According to r²SCAN+rVV10, the reaction C5H9O2* + H2O → tBuCOOH + OH* at a full inhibitor layer of pivalic acid (bound by tBuCOOH + OH* → C5H9O2* + H2O; 3.3 per nm²) on amorphous HfO2 with 6.7 OH/nm² (1.19 nm² surface unit cell) (remark: one patch of a glass that a learned potential made) has a q_Bader of the reacting Hf atom at the transition state of 2.73 e and a q_Bader of the reacting C atom at the transition state of 1.68 e.